crystal  space group  theory  net magnetization [μB/atom]
AsO6TaZn  P2/m  DFT (r2SCAN)  0.00